Formula; Symmetry; System; Functional; Remark; Highest-frequency Γ mode without LO–TO splitting [cm-1]
MgCd₄O₅; I-4; -2.25% uniaxial strain along [001], other dimensions held; MACE-MPA-0 (machine-learned potential); without LO-TO splitting; 496
Cd₄SSe₃; R3m; +2% biaxial strain in the (0001) plane, other dimensions held; DFT (PBEsol); without LO-TO splitting; 260
FeCo2PtN; P4/mmm; -; SevenNet-0 (machine-learned potential); without LO-TO splitting; 469
BeIn₂SnAs₂P₂; C2; at 2 GPa; r2SCAN meta-GGA; without LO-TO splitting; 548
beta-divanadium nitride; -; -; DFT (PBEsol); without LO-TO splitting; 690
TiS; P-6m2; +0.75% shear strain between [1-100] and [0001]; MACE-MPA-0 (machine-learned potential); without LO-TO splitting; 296
Ti₅Ta; P-62m; -; PET-OMat-S (machine-learned potential); without LO-TO splitting; 262
Ag2InGaSe4; I-4; -; PET-MAD-S 1.6 (machine-learned potential); without LO-TO splitting; 232